First-principles data

PBE+D3(BJ) run on PbTl2GeTe2, sheet finished: unit-cell parameter a = 4.458 Å, mean nearest-neighbour (NN) spacing = 2.811 Å, z_max − z_min of the atomic positions = 9.294 Å
PBE+D3(BJ) run on ZrSeTe, sheet, two layers, turned 180°, Te over Zr (remark: doubtful: the gap is so narrow that the bands may be crossed or inverted) finished: calculated Eg (direct) = 0.436 eV
DFT (r2SCAN) run on monoclinic Cd3SSeTe (space group Cm) (remark: doubtful: it includes the strain energy of another functional's geometry) finished: ΔEf = -0.69 eV per atom
DFT (r2SCAN) run on MoSe2, sheet finished: E_vac − E_CBM = 3.83 eV
SevenNet-0 (machine-learned potential) run on tetragonal Fe2PtNi (space group P4/mmm), 4/4 SL finished: ΔEf = -0.11 eV per atom
PBE+D3(BJ) run on monoclinic Zn2Cd4Se3S3 (space group Pc), 2/2 SL finished: electron effective mass = 0.10 m₀
MACE-MPA-0 (machine-learned potential) run on hexagonal Co2Ru4WMo (space group P-6m2), 1/1 SL finished: elastic constant C44 = 94.12 GPa
DFT (PBEsol) run on tetragonal AlCdCuMn (space group P4mm) finished: unit-cell parameter a = 2.833 Å, lattice parameter c = 7.105 Å, density ρ = 7.508 g/cc, mean nearest-neighbour (NN) spacing = 2.608 Å, average distance between Al and its 12 nearest neighbours = 2.645 Å
PBEsol+D3(BJ)+SOC run on SnSSe, sheet (remark: doubtful: it includes the strain energy of another functional's geometry) finished: ΔEf = -0.34 eV per atom
DFT (PBEsol) run on AlWB MAB phase (remark: doubtful: it includes the strain energy of another functional's geometry) finished: ΔEf = -0.34 eV per atom
optB88-vdW run on tetragonal Ga2InAlAs4 (space group P-4m2), 2/2 SL finished: electron effective mass = 0.03 m₀
HSE06@PBE run on trigonal Sn2SiGeC4 (space group P3m1), 2/2 SL finished: calculated Eg = 2.00 eV
rev-vdW-DF2 run on GeC, freestanding sheet, 180°-twisted bilayer, C-on-C stacking finished: unit-cell parameter a = 3.231 Å, mean nearest-neighbour (NN) spacing = 1.865 Å, z_max − z_min of the atomic positions = 4.080 Å, spacing d between monolayer centers in the bilayer = 4.074 Å
GW (G0W0 from PBE) run on 3R-MoS2 finished: calculated Eg = 1.14 eV
DFT (PBEsol) run on hexagonal WN (space group P63/mmc) finished: ΔEf = -0.40 eV per atom; vs measured: WN (phase not stated): formation enthalpy -24 kJ/mol
SevenNet-l3i5 (machine-learned potential) run on Co2PtCu (space group P2/m) finished: ΔEf = -0.01 eV per atom